Computed values

orthorhombic Ag₂GeTe₂Se (Cmc2₁), (010) facet | r2SCAN+rVV10 (remark: perhaps lowered by a distortion) | γ_surf 0.29 J m⁻²
perovskite gadolinium manganite | r2SCAN+U | maximum local magnetic moment 6.85 Bohr magnetons | volume magnetization μ0M 0.60 T | magnetic energy difference ΔE = E_other − EFM (lowest-energy other order) -11 meV per magnetic atom
monoclinic Li₅GaGe₂O₈ (Cc), (010) facet | DFT (r2SCAN) | IP 6.29 eV
triclinic InSb₇(PO₄)₈ (P1), without spin polarization | rev-vdW-DF2 | atomic volume 13.6 Å³/atom
rhombohedral scandium monobromide (ScBr) (R3̄m) | DFT (r2SCAN) | mass density 3.87 g/cm3 | E_hull (compound itself excluded from the hull) 36 meV atom⁻¹ | energy of cohesion 4.00 eV per atom | total DOS at the Fermi energy 0.57 per eV per atom
chalcopyrite magnesium silicon phosphide | hybrid DFT (HSE06) | computed band gap Eg 1.96 eV; vs experiment: band gap = 2.03 eV (chalcopyrite, 298 K, pseudodirect, E perpendicular to c, photoconductivity)
Mg2WPd9 (P4/mmm), (001) surface | the study of adsorption in HSE06+D4 (starting from r2SCAN's structures) | E_ads(C) from HSE06+D4 2.38 eV | CH₃ adsorption energy (HSE06+D4) 0.78 eV | HSE06+D4 adsorption energy difference ΔE_C* − ΔE_CH₃* 1.60 eV
orthorhombic YPtZn (Pnma), (210) facet | RPBE (remark: on (210), next to Pt and Y) | DFT-RPBE energy of side-by-side CH₄ dissociation products 0.72 eV